| formula | symmetry | system | method | remark | mean electron effective mass [electron masses] |
|---|---|---|---|---|---|
| SnSi5Ge6 | C2 | - | PBEsol | doubtful | 0.27 |
| Pb7Bi4Se13 | C2/m, No. 12 | ε = +1% along [100], all other strain components zero | r2SCAN+rVV10 | - | 0.16 |
| LaYAl2O6 | P-3m1 | - | PBEsol | - | 0.40 |
| Al5InWO12 | P1, No. 1 | +1% (001) biaxial strain | PBEsol | - | 2.88 |
| K2Au4CdS4 | Ibam, No. 72 | +0.5% (010) biaxial strain | PBE | doubtful | 0.50 |
| Sr3Zr2SnO9 | P4/mmm, No. 123 | - | PBE | - | 0.42 |
| BaCaHf2O6 | P4/mmm | - | r2SCAN | - | 0.50 |
| PtSn2S6 | P-3m1, No. 164 | - | LDA | - | 0.40 |
| CsNaF2 | R-3m, No. 166 | - | PBEsol | - | 0.42 |
| CdGeO2 | Pnma, No. 62 | - | rev-vdW-DF2 | - | 0.81 |
| W5S6Se4 | Cm | -0.8% biaxial strain in the (001) plane | PBE+D3(BJ) | doubtful | 0.51 |
| AuBiF4 | Cmmm, No. 65 | - | RPBE | doubtful: it relaxed to a cell whose proportions differ from the given one's by over 8% | 0.67 |
| Al5P4As | I-4, No. 82 | -2% (001) biaxial strain | PBEsol | - | 0.32 |
| BaSrHf2O6 | P4/mmm, No. 123 | at 5 GPa | LDA | - | 0.43 |
| ZrSiC2 | P3m1, No. 156 | - | PBE | - | 0.93 |
| Bi4NO4Br | C2/m, No. 12 | - | LDA | - | 0.24 |
| SnGeO2 | P21/m, No. 11 | - | SCAN | doubtful | 0.52 |
| PtGeO2 | P4mm, No. 99 | - | rev-vdW-DF2 | doubtful | 0.39 |
| AuCuHgI4 | P222, No. 16 | lattice parameters set to AgCuHgI4 values | optB88-vdW+U | - | 0.15 |
| erniggliite (Tl2As2SnS6) | - | ε = +1.5% along [0001], all other strain components zero | PBE | - | 0.56 |
| tungsten difluoride dioxide | Pmc21, No. 26 | - | LDA | - | 0.63 |
| ScInO3 | C2/m, No. 12 | lattice parameters set to GaInO3 values | vdW-DF-cx | - | 0.42 |
| YScInN3 | Imm2, No. 44 | - | r2SCAN | - | 0.42 |
| Au3AsSe3 | R3c, No. 161 | - | r2SCAN | - | 0.28 |